Task: estimate the HSE06 (partly with r2SCAN force constants) + T-matrix and Boltzmann transport result for the point defect Ta_Ga in hexagonal GaN (q = +2, without phonon-carrier scattering, orientational average) (remark: the same calculation in r2SCAN missed its lab check on dopants that give free carriers; the defect's scattering is probably a little low; from a small supercell, whose images affect the defect strongly).
Answer: lattice heat conductivity for 1 × 10¹⁷ defects per cubic centimetre at 300 K 238 W m-1 K-1, κL at 300 K with 1 × 10¹⁸ defects/cm³ 233 W m-1 K-1, κ_lat(300 K) at a defect concentration of 1×10¹⁹ cm⁻³ 197 W m-1 K-1, lattice contribution to the thermal conductivity at 300 K with 1 × 10²⁰ defects per cm³ 102 W m-1 K-1 and κph (T = 300 K, n_def = 1 × 10²¹ cm⁻³) 35.1 W m-1 K-1

Q: What does r2SCAN + T-matrix and Boltzmann transport give for the point defect O_C in 4H-SiC in P63mc (4H polytype, C(h) site, q = +1, 1 unpaired electron, no phonon-carrier scattering, defect concentration 1×10²⁰ cm⁻³, directionally averaged) (remark: this method missed its lab check on dopants that give free carriers; the defect's scattering is probably a little low; leaves out scattering by the defect's spin or reorientation)?
A: The 300 K lattice thermal conductivity with phonon MFPs boundary-limited to 20 nm is 24.6 W m-1 K-1, the 300 K lattice thermal conductivity with phonon MFPs boundary-limited to 100 nm is 51.8 W m-1 K-1 and the 300 K lattice thermal conductivity with phonon MFPs boundary-limited to 1000 nm is 98.0 W m-1 K-1.

Task: estimate the HSE06 (partly with r2SCAN force constants) + T-matrix and Boltzmann transport result for the point defect As_O in sapphire (Al2O3) (q = +5, As relaxed into a vacancy–As_i-like complex, phonon–electron scattering omitted, n_def = 1 × 10^20 cm^-3, directional avg.) (remark: the same calculation in r2SCAN missed its lab check on dopants that give free carriers; rough, as an atom is too loosely held to be harmonic).
Answer: κ_lat at 300 K with the defects modeled as pure mass disorder 31.4 W m-1 K-1

Q: What does HSE06 (partly with r2SCAN force constants) + T-matrix and Boltzmann transport give for the point defect Y_B in cubic BAs (neutral, off-site Y, vacancy–interstitial-like, defect concentration 1×10²⁰ cm⁻³) (remark: the same calculation in r2SCAN missed its lab check; from a small supercell, whose images affect the defect strongly)?
A: The κ_lat at 300 K with the defects modeled as pure mass disorder is 199 W m-1 K-1 and the lattice thermal conductivity κL at 300 K including only the force-constant perturbation of the defect is 110 W m-1 K-1.

Task: estimate the HSE06 (partly with r2SCAN force constants) + T-matrix and Boltzmann transport result for the point defect Rh_C in cubic diamond (C) (net charge +1 per defect, number density 1 x 10^20/cm^3, scattering by free charge carriers excluded) (remark: the same calculation in r2SCAN missed its lab check on dopants that give free carriers; from a small supercell, whose images affect the defect strongly).
Answer: κ_lat at 300 K with the defects modeled as pure mass disorder 587 W m-1 K-1 and lattice thermal conductivity κL at 300 K including only the force-constant perturbation of the defect 1100 W m-1 K-1

Q: What does PBEsol (partly with r2SCAN force constants) + T-matrix and Boltzmann transport give for the point defect P_Ga in corundum-type Ga2O3 (q = +2, without phonon-carrier scattering, orientational average) (remark: the same calculation in r2SCAN missed its lab check on dopants that give free carriers; the defect's scattering is probably a little low)?
A: The lattice heat conductivity for 1 × 10¹⁷ defects per cubic centimetre at 300 K is 15.3 W m-1 K-1, the κL at 300 K with 1 × 10¹⁸ defects/cm³ is 15.2 W m-1 K-1, the κ_lat(300 K) at a defect concentration of 1×10¹⁹ cm⁻³ is 15.1 W m-1 K-1, the lattice contribution to the thermal conductivity at 300 K with 1 × 10²⁰ defects per cm³ is 14.0 W m-1 K-1 and the κph (T = 300 K, n_def = 1 × 10²¹ cm⁻³) is 9.83 W m-1 K-1.

Q: What does r2SCAN + T-matrix and Boltzmann transport give for the point defect Fe_B in BN in F-43m (q = +1, no scattering by free electrons or holes) (remark: this method missed its lab check on dopants that give free carriers; the defect's scattering is probably a little low)?
A: The lattice heat conductivity for 1 × 10¹⁷ defects per cubic centimetre at 300 K is 811 W m-1 K-1, the κL at 300 K with 1 × 10¹⁸ defects/cm³ is 785 W m-1 K-1, the κ_lat(300 K) at a defect concentration of 1×10¹⁹ cm⁻³ is 658 W m-1 K-1, the lattice contribution to the thermal conductivity at 300 K with 1 × 10²⁰ defects per cm³ is 369 W m-1 K-1 and the κph (T = 300 K, n_def = 1 × 10²¹ cm⁻³) is 125 W m-1 K-1.

Q: What does PBEsol (partly with r2SCAN force constants) + T-matrix and Boltzmann transport give for the point defect As_O in α-BeO (defect charge -1, conc. 1E20 cm-3, w/o free-carrier scattering, directional avg.) (remark: the same calculation in r2SCAN missed its lab check on dopants that give free carriers; the defect's scattering is probably a little low; the change in the bonds probably reaches beyond the atoms calculated)?
A: The 300 K lattice thermal conductivity with phonon MFPs boundary-limited to 20 nm is 39.9 W m-1 K-1, the 300 K lattice thermal conductivity with phonon MFPs boundary-limited to 100 nm is 76.4 W m-1 K-1 and the 300 K lattice thermal conductivity with phonon MFPs boundary-limited to 1000 nm is 110 W m-1 K-1.

Task: estimate the HSE06 (partly with r2SCAN force constants) + T-matrix and Boltzmann transport result for B at the Zn position in wurtzite ZnO (charge +1, no free-carrier scattering, 1e20 defects/cm³) (remark: the same calculation in r2SCAN missed its lab check on dopants that give free carriers; the defect's scattering is probably a little low).
Answer: in-plane (⊥ c) lattice thermal conductivity at 300 K 39.6 W m-1 K-1 and κph(300 K) along c 41.2 W m-1 K-1

Q: What does r2SCAN + T-matrix and Boltzmann transport give for Ni on In's site in bixbyite In2O3 in Ia-3 (S6-symmetric In site, charge +1, no free-carrier scattering, 1e20 defects/cm³) (remark: this method missed its lab check on dopants that give free carriers; the defect's scattering is probably a little low; the change in the bonds probably reaches beyond the atoms calculated)?
A: The 300 K lattice thermal conductivity with phonon MFPs boundary-limited to 20 nm is 3.56 W m-1 K-1, the 300 K lattice thermal conductivity with phonon MFPs boundary-limited to 100 nm is 5.92 W m-1 K-1 and the 300 K lattice thermal conductivity with phonon MFPs boundary-limited to 1000 nm is 9.96 W m-1 K-1.

Q: What does PBEsol (partly with r2SCAN force constants) + T-matrix and Boltzmann transport give for the point defect Gd_Ga in zincblende GaAs in F-43m (N_defect = 1E+20 cm-3, zero defect charge) (remark: the same calculation in r2SCAN missed its lab check; from a small supercell, whose images affect the defect strongly)?
A: The 300 K lattice thermal conductivity with phonon MFPs boundary-limited to 20 nm is 4.63 W m-1 K-1, the 300 K lattice thermal conductivity with phonon MFPs boundary-limited to 100 nm is 8.05 W m-1 K-1 and the 300 K lattice thermal conductivity with phonon MFPs boundary-limited to 1000 nm is 11.7 W m-1 K-1.

Q: What does r2SCAN + T-matrix and Boltzmann transport give for the point defect P_In in ZnInGaO4 in R3m (ordered structure, +2 charge state, defect concentration 1×10²⁰ cm⁻³, electron-phonon scattering neglected) (remark: this method missed its lab check on dopants that give free carriers; the defect's scattering is probably a little low; the real, disordered material conducts heat much less well)?
A: The in-plane (⊥ c) lattice thermal conductivity at 300 K is 21.7 W m-1 K-1 and the κph(300 K) along c is 16.9 W m-1 K-1.

Task: estimate the r2SCAN + T-matrix and Boltzmann transport result for Ta on Si's site in β-Si3N4 in P63/m (charge +1, no free-carrier scattering, 1e20 defects/cm³, averaged over directions) (remark: this method missed its lab check on dopants that give free carriers; the defect's scattering is probably a little low; this method makes the pure crystal's conductivity far too high).
Answer: 300 K lattice thermal conductivity with phonon MFPs boundary-limited to 20 nm 17.2 W m-1 K-1, 300 K lattice thermal conductivity with phonon MFPs boundary-limited to 100 nm 29.8 W m-1 K-1 and 300 K lattice thermal conductivity with phonon MFPs boundary-limited to 1000 nm 41.2 W m-1 K-1

Task: estimate the r2SCAN + T-matrix and Boltzmann transport result for H on N's site in wurtzite AlN in P63mc (neutral, H relaxed off the site, like an interstitial beside a vacancy, 1e20 defects/cm³, averaged over directions) (remark: this method missed its lab check).
Answer: κ_lat at 300 K with the defects modeled as pure mass disorder 325 W m-1 K-1 and lattice thermal conductivity κL at 300 K including only the force-constant perturbation of the defect 134 W m-1 K-1

Q: What does r2SCAN + T-matrix and Boltzmann transport give for the point defect B_O in B1 MgO (defect charge +3, off-center B resembling an interstitial next to a vacancy, scattering by free carriers excluded, 1e20 defects per cm³) (remark: this method missed its lab check on dopants that give free carriers; the defect's scattering is probably a little low)?
A: The 300 K lattice thermal conductivity with phonon MFPs boundary-limited to 20 nm is 14.0 W m-1 K-1, the 300 K lattice thermal conductivity with phonon MFPs boundary-limited to 100 nm is 20.5 W m-1 K-1 and the 300 K lattice thermal conductivity with phonon MFPs boundary-limited to 1000 nm is 27.2 W m-1 K-1.

Task: estimate the PBEsol (partly with r2SCAN force constants) + Boltzmann transport (3- and 4-phonon scattering) result for diamond cubic Si (remark: only informally compared with measurements).
Answer: phonon thermal conductivity of the isotopically pure crystal at 300 K 137 W m-1 K-1